Simulation summary

Within r2SCAN, Ni6Sb (R-3m) is found to have a net magnetization of 0.00 Bohr magnetons per atom.
K3Cs3Te2Se4 (P-62m) was studied in r²SCAN+rVV10, where its 5p orbital population per Te atom (occupied states) equals 4.8, its barycentre of the filled part of the Te 5p band referenced to the valence band edge Ev equals -1.38 eV, its 4p orbital population per Se atom (occupied states) equals 4.8 and its barycentre of the filled part of the Se 4p band referenced to the valence band edge Ev equals -1.72 eV.
Within r2SCAN, AcSc(PO4)2 (P-3m1) is found to have an average Bader volume per Sc atom of 8.4 Å3, an average Bader volume per Ac atom of 21.3 Å3, an average Bader volume per P atom of 2.7 Å3 and an average Bader volume per O atom of 16.0 Å3.
Cd8Te7Se (F-43m) was studied in r²SCAN+rVV10, where its n-type DOS effective mass equals 0.099 mₑ, its effective density of states in the conduction band at 300 K equals 7.8e+17 cm^-3, its energy difference between the first and second conduction bands equals 1.00 eV, its effective hole mass equals 0.60 mₑ, its density of states effective mass of holes equals 1.7 mₑ and its VB effective density of states at 300 K equals 5.7e+19 cm^-3.
Within r2SCAN, Ga5Ru6Nb (Cmmm) is found to have a ρλ figure of merit along the worst transport axis of 14.7 ×10⁻¹⁶ Ω m².
Sc2S3 (C2/c) was studied in r²SCAN shifted to the HSE06 gap, where its long-wavelength refractive index equals 2.66, its high-frequency relative permittivity equals 7.10, its real refractive index (589 nm) equals 2.96, its long-wavelength birefringence equals 0.057, its refractive-index anisotropy at 589 nm equals 0.089 and its direct absorption onset at α = 1 μm⁻¹ equals 2.46 eV.
Within r²SCAN+U, MnNiCuO4 (Imma) is found to have a shortest Cu–O bond length of 1.90 Å, a shortest Mn–O bond length of 1.91 Å and a shortest Ni–O bond length of 2.00 Å.
Sn6As2TeS3 (C2/m) was studied in r²SCAN+rVV10, where its average Bader volume per Sn atom equals 22.6 Å3, its average Bader volume per As atom equals 26.7 Å3, its average Bader volume per Te atom equals 35.6 Å3 and its average Bader volume per S atom equals 25.6 Å3.